## hexagonal Au4Ag7 (P-6m2, no. 187), substitutional cadmium impurity at the gold site (Cd(Au)) (11-fold site), substitution level 1/16
DFT-HSE06 results
D(E) averaged from about 0.4 eV below to about 0.4 eV above EF: 0.247 states/eV per atom

## tetragonal SrMgIn2Al (I-4m2, no. 119)
r2SCAN+SOC results
D(E) averaged from about 0.4 eV below to about 0.4 eV above EF: 0.243 states/eV per atom

## trigonal Sr3ScTi2O9 (P-3m1, no. 164), neutral strontium vacancy defect (Vac(Sr)) (site 2 of 2), cell size N_atoms = 30
r2SCAN+SOC results
D(E) averaged from about 0.4 eV below to about 0.4 eV above EF: 0.584 states/eV per atom

## B6C (R-3m), Zn substituting for B (next to 1 C), 1 in 48
SCAN+rVV10 results
D(E) averaged from about 0.4 eV below to about 0.4 eV above EF: 0.118 states/eV per atom

## PtIn2 (Fm-3m), Ru substituting for Pt, 1 in 8
DFT-PBEsol results
D(E) averaged from about 0.4 eV below to about 0.4 eV above EF: 0.424 states/eV per atom

## tetragonal Rh3Al (P4/mbm, no. 127), substitutional silver impurity at the rhodium site (Ag(Rh)) (12-fold site), substitution level 1/24
r2SCAN+rVV10 results
D(E) averaged from about 0.4 eV below to about 0.4 eV above EF: 0.771 states/eV per atom

## rhombohedral Sc6NbO12 (R-3, no. 148)
WC results
D(E) averaged from about 0.4 eV below to about 0.4 eV above EF: 0.581 states/eV per atom

## La3Cu4Al3In (R3m)
DFT-PBEsol results
D(E) averaged from about 0.4 eV below to about 0.4 eV above EF: 0.495 states/eV per atom
formation energy referenced to the I-43m phases of La3Cu4Al4 and La3Cu4In4: 2.562 meV per atom

## tetragonal La2PdCu3Zn4 (P-4m2, no. 115), substitutional cobalt impurity at the copper site (Co(Cu)) (5-fold site), substitution level 1/12
DFT-PBEsol results
D(E) averaged from about 0.4 eV below to about 0.4 eV above EF: 0.653 states/eV per atom

## hexagonal YNi2Al3 (P6/mmm, no. 191), neutral yttrium vacancy defect (Vac(Y)) (18-fold site), cell size N_atoms = 36
mBEEF results
D(E) averaged from about 0.4 eV below to about 0.4 eV above EF: 0.444 states/eV per atom

## tetragonal CaZn3Ga (I4mm, no. 107), substitutional mercury impurity at the gallium site (Hg(Ga)), substitution level 1/5
DFT (LDA) results
D(E) averaged from about 0.4 eV below to about 0.4 eV above EF: 0.416 states/eV per atom

## YHfB4 (P-3m1)
TM results
D(E) averaged from about 0.4 eV below to about 0.4 eV above EF: 0.225 states/eV per atom